| Compound | Method | Remark | Thermodynamic threshold (T = 0 K) [eV] |
|---|---|---|---|
| gas-phase dissociative ionization e⁻ + SiMe(OEt)2 → Si(OEt)2⁺ + CH3 + 2 e⁻ | PBE0-D3(BJ)//ωB97X-D3(BJ) | not checked against measurements | 9.99 |
| the gas-phase dissociative electron attachment e⁻ + SnH2Me2 → SnH2Me⁻ + CH3 | ωB97M-V//ωB97X-D3(BJ) | not checked against measurements | 1.25 |